Computed values

rhombohedral YOF (R-3m), Ba-on-Y substitution (Ba_Y)
functional: DD-RSH-CAM
remark: the host's gap may be too wide; this method missed its lab check
charge-state transition level (+2/+3) referenced to the VBM: 1.63 eV
charge-state transition level (+2/+3) under the CBM: 6.89 eV
charge-state transition level (+1/+2) referenced to the VBM: 1.94 eV
charge-state transition level (+1/+2) under the CBM: 6.59 eV
charge-state transition level (−1/+1) referenced to the VBM: 2.71 eV
charge-state transition level (−1/+1) under the CBM: 5.82 eV

fluorinated monoclinic HfO2(-111) surface (18.3 F/nm²), C atom (bonded to 2 H, O and C; C-O 1.46 Å, C-C 1.50 Å) of intact adsorbed Si(OEt)4, coverage 0.76 per nm²
functional: r2SCAN on r2SCAN+rVV10 geometries
remark: the surface is metastable, as it has a lower form; a bond of the surface opens
ground-state Bader charge of C: 0.43 e
final-state partial charge on C from Bader analysis, including the charge of the core hole: -0.58 e
Bader electrons gained by the adsorbate upon core-hole creation (overestimates the charge transfer): 0.06

reaction Ru(dmbd)(CO)3* → Ru(CH3C(CH)C(CH2)CH3)(CO)3* + H* on Al/Ru-terminated RuAl(110), dmbd: 2,3-dimethylbutadiene
functional: optB88-vdW//rev-vdW-DF2
remark: the same calculation in rev-vdW-DF2 missed its lab check
E_a from the adsorbed reactant: 0.31 eV
TS energy vs. gas-phase reactant: -2.52 eV

protonolysis reaction SnCl4 + CH3CH(CH3)OH → Sn(CH3CH(CH3)O)Cl3 + HCl in the gas phase
functional: transition-state theory with Eckart tunneling on CCSD(T)//ωB97X-D3(BJ)
remark: the same calculation in ωB97M-V missed its lab check on rates; its basis overbinds saddles with such heavy atoms, so the barrier is probably too low
log₁₀ of the rate coefficient in cm³ molecule⁻¹ s⁻¹ at 100 °C in the high-pressure limit: -20.4
log₁₀ of the rate coefficient in cm³ molecule⁻¹ s⁻¹ at 200 °C in the high-pressure limit: -19.3
log₁₀ of the rate coefficient in cm³ molecule⁻¹ s⁻¹ at 300 °C in the high-pressure limit: -18.5
log₁₀ of the rate coefficient in cm³ molecule⁻¹ s⁻¹ at 400 °C in the high-pressure limit: -18.0

amorphous oxide of In and Zn in the atomic ratio 5:1, In atom (bonded to 6 O at 2.09 to 2.62 Å), defect-free, quenched sample 7
functional: r²SCAN
remark: such values missed their lab check, which had only other elements; a learned potential made the glass
indium-115 quadrupolar coupling C_Q: -295 MHz
η (EFG): 0.71

zinc-blende InP (F-43m), Be on In's site next to a vacancy of P, charge 0, Cs symmetry, local vibrational mode: the 9th highest of 9, in a phonon gap
functional: r²SCAN
fraction of the mode's kinetic energy on a P atom 2.17 Å from the defect's Be atom (largest fraction among 3 such atoms): 0.32
fraction of the mode's kinetic energy on a P atom 2.17 Å from the defect's Be atom (2nd largest fraction among 3 such atoms): 0.26
fractional contribution of the defect's beryllium atom to the kinetic energy of the mode: 0.10
kinetic energy fraction of the mode localised on the 3rd largest contributor of the 3 P neighbours at 2.17 Å from the defect Be: 0.03

bare Cu(110) surface, ordered monolayer of the thiol C18H38S (R-SH → RS* + ½ H2, R = octadecyl), 5.58 molecules per nm², 1 per cell
functional: rev-vdW-DF2
remark: this kind of calculation missed its lab check; without the metal adatoms that real thiolates bind
height of the monolayer's topmost atom above that of the uncoated surface, excluding hydrogen atoms: 23.0 Å

near-interface H interstitial in Si3N4/Si(001), 0.4 Å into the amorphous Si3N4 from interface 1, bonded to 1 N at charge +1, bonded to 1 Si at charge -1
functional: HSE
remark: one site in one model; its rebonding leaves an atom further out short of a bond; this method missed its lab check
isotropic part of the 29Si hyperfine tensor at the atom with the largest spin, charge state 0: -276.9 MHz

orthorhombic (Pca2_1) Hf0.5Zr0.5O2(111) ferroelectric capacitor with Ru(0001) electrodes at zero bias, 6 cation planes thick, ordered alloy, hcp Ru strained to fit the film, abrupt single-domain model, polarization counted from cubic fluorite, with Al in place of the metal of the electrode's first plane at its top interface, polarized away from the top interface
functional: r2SCAN+rVV10
remark: not checked against measurements
E_z in the film (+z along the out-of-plane polarization): 5.7 MV/cm

reaction SiHN(C(CH3)(NCH3))(CH3)* ⟶ SiN(C(CH3)(NCH3))(CH3)* + H* on a NiSi(010) slab terminated by Ni and Si (cell axes ordered b < a < c)
functional: RPBE//rev-vdW-DF2
E_a from the adsorbed reactant: 0.48 eV

Zn2SnO4 (P4122), Ba on Sn's site
functional: HSE
nearest-neighbour Ba–O distance, charge state +3: 2.48 Å
Δr(Ba) from the lattice site, q = +3: 1.16 Å
nearest-neighbour Ba–O distance, charge state +1: 2.33 Å
Δr(Ba) from the lattice site, q = +1: 1.54 Å
nearest-neighbour Ba–O distance, charge state -1: 2.34 Å
Δr(Ba) from the lattice site, q = -1: 0.46 Å

amorphous oxide of Ga and Zn in the atomic ratio 1:1, Zn atom (bonded to 4 O and 1 H; to 5 O without the defect; 1.89 Å from the defect) at an O vacancy with one H 2.2 Å away (charge -1; as H on metal; the missing O was bonded to 1 Ga and 3 Zn; the metals nearest to the vacant site are Zn at 1.5 Å, Zn at 1.9 Å, Zn at 2.1 Å, Ga at 2.3 Å and Ga at 3.4 Å)
functional: r²SCAN
remark: such values missed their lab check; a learned potential made the glass; the structure isn't a minimum in HSE06; metals trap two of the electrons; the sign means little, as η is near 1
⁶⁷Zn C_Q: -15.2 MHz
η (EFG): 0.96

a-InGaZnO (In:Ga:Zn = 1:4:1), O atom (neighbours Ga at 1.86 Å (which has 5 O), Ga at 1.87 Å (5 O), Ga at 1.94 Å (5 O); 2.64 Å from the defect) at an O vacancy (charge 0; the missing O was bonded to 1 In, 1 Ga and 1 Zn; nearest metals In at 2.3 Å, Zn at 2.3 Å, Ga at 2.6 Å, Ga at 2.6 Å and Zn at 3.2 Å)
functional: r²SCAN
remark: not checked against measurements; a learned potential made the glass; it may ionize in a larger cell; includes a lasting rearrangement of the glass; with the core hole its sign may differ
initial-state O 1s core-level shift (CLS) from the mean O binding energy in the defect-free film: -0.76 eV
initial-state ΔBE(O 1s) vs. the same atom without the defect: -0.63 eV

amorphous HfO2/amorphous In2O3 heterostructure, In vacancy with added 3 H (charge +2; 3.5 Å into the amorphous In2O3 from the interface; nearest its centre are H at 1.0 Å, O at 1.5 Å and H at 1.6 Å) in a stack
functional: PBEsol on HSE06 geometries
remark: atoms' shifts narrowly missed their lab check; one small model of the interface; includes a wider rearrangement of the stack
defect-induced initial-state O 1s core-level shift for one atom 1.5 Å from the defect center: 0.13 eV
initial-state O 1s BE shift due to the defect for the atom with the lower of 2 distinct values 2.0 Å from its center: 0.87 eV
defect-induced O 1s BE shift without final-state effects (one atom 2.0 Å from the defect center, higher signed value of the 2 site types there): 1.06 eV
defect-induced initial-state O 1s core-level shift for one atom 3.0 Å from the defect center: 0.06 eV
defect-induced initial-state O 1s core-level shift for one atom 3.1 Å from the defect center: -0.38 eV
initial-state In 3d BE shift due to the defect for the atom with the lower of 2 distinct values 3.2 Å from its center: 0.03 eV

bare TiO2 anatase (101), reaction H2O → OH* + H* (dissociative adsorption), 1.16 nm² cell
functional: transition-state theory on rev-vdW-DF2//r2SCAN+rVV10
remark: r2SCAN+rVV10 missed its lab check on barriers
decadic logarithm of the rate of passage over the barrier (s⁻¹ per empty site) starting from gas at 1 Torr and 400 °C: 4.9
log10(k/s⁻¹) from the adsorbed state at 100 °C: 6.2
log10(k/s⁻¹) from the adsorbed state at 200 °C: 7.5
log10(k/s⁻¹) from the adsorbed state at 300 °C: 8.3
log10(k/s⁻¹) from the adsorbed state at 400 °C: 8.8

silicon vacancy close to the interface between a SiO2 overlayer and 4H-SiC(1-100), 5.5 Å into the 4H-SiC from interface 1, at a site bonded to 4 C
functional: HSE
remark: one site in one model; one charge is only metastable; this method missed its lab check
-3/-4 trap level above the valence band edge of 4H-SiC: 3.37 eV
E_CBM − ε(-3/-4) in 4H-SiC: -0.24 eV
-3/-4 CTL referenced to the VBM of amorphous SiO2: 5.53 eV
(-3/-4) charge transition level below the CBM of amorphous SiO2: 1.94 eV

7 atomic planes of N-terminated cubic (rock-salt) TaN(111) sandwiched between two fcc Cu(111) electrodes, listed from the bottom up, matched at 13:9:13 surface cells, strained by up to 1.5%, each crystal's close-packed rows turned from the last one's by 14° then 14°, the two leads aligned
functional: r2SCAN + Landauer transport
remark: this method missed its lab check on sharp joins of pure metals; an idealized interface; a form of nearly equal energy has another resistance; sensitive to the Fermi level; a layer is distorted or partly rebuilt
area-specific resistance: 22.6 fΩ m²
average reflection probability R: 96.2 %
area-normalised Landauer conductance, G/A: 0.04250 ×10¹⁵ S/m²

reduced-density amorphous InGaZnO4 (ρ = 5.24 g cm⁻³), In atom (neighbours O at 2.11, 2.13, 2.13, 2.16 and 2.21 Å; nearest metal Zn at 3.02 Å; 6.9 Å from the defect) at an O vacancy holding one H (charge 0; as H on metal; the missing O was bonded to 2 Ga and 1 Zn; nearest metals Ga at 1.8 Å, Ga at 1.8 Å, In at 3.0 Å, Zn at 3.1 Å and Zn at 4.0 Å)
functional: HSE06 on r2SCAN geometries
remark: a learned potential made the glass; this form is never the stable one in HSE06
site-projected s spin magnetisation (PAW sphere): 0.001 electrons
p-projected spin density integrated over the atomic PAW sphere: 0.000 electrons
d-projected spin population within the atomic PAW sphere: 0.000 electrons

single Ru_ad on Si(111) with all top-layer Si atoms singly H-terminated, including any reaction with the surface
functional: r2SCAN+rVV10
remark: this method missed its lab check; an atom lies within the surface; it reacts with the surface, and a lower structure may well be missing
E_bind vs. free atom (> 0 if bound): 4.87 eV

cubic ZnS (F-43m) with Br/(Br+S) = 3.12% (8.0×10²⁰ cm⁻³), periodic array of neutral dopants, at the undoped r2SCAN lattice, no spin-orbit coupling
functional: TASK on r2SCAN geometries
remark: not checked against measurements; the sampled k-points may miss some valleys
Fermi energy measured from the bottom of the conduction band in the dopant-free host with as many added electrons and a uniform neutralizing background: 0.868 eV

CH3 adsorbed on Si-terminated tetragonal WSi2(112) precovered with 4.8 CH per nm², 1.24 nm² cell
functional: optB88-vdW//rev-vdW-DF2
remark: the same calculation in rev-vdW-DF2 missed its lab check on clean surfaces; the surface itself rearranges
surface binding energy of the adsorbate, E_b (negative if bound): -2.96 eV
adsorption energy relative to that on the clean surface (positive = destabilized): -0.09 eV

bare monoclinic ZrO2(-111), Br atom (bonded to H, and to Zr of the surface) of intact adsorbed HBr, coverage 0.75 per nm²
functional: r2SCAN+rVV10
remark: at best metastable, as a reacted form is lower
bromine–hydrogen bond length: 1.42 Å
Br–Zr bond length to the surface: 3.09 Å
height relative to the topmost heavy atom of the surface before adsorption: 1.8 Å

O vacancy with added N near the interface of orthorhombic Hf0.5Zr0.5O2(100) on amorphous SiO2, 0.3 Å into the orthorhombic Hf0.5Zr0.5O2 from interface 1
functional: HSE
remark: one site in one model; a metastable level; the passivant doesn't stay bonded at the defect; includes a wider rearrangement of the stack; its depth differs with its charge; this method missed its lab check
thermodynamic transition level (+5/+4) with respect to the valence band maximum of orthorhombic Hf0.5Zr0.5O2: 2.17 eV

PtAl2 (Fm-3m), free-standing 1.14 nm diameter [110] nanowire, 25 atoms per repeat, as Al16Pt9
functional: RPBE on rescaled r2SCAN geometries
Fermi-level DOS per atom: 0.628 states/(eV atom)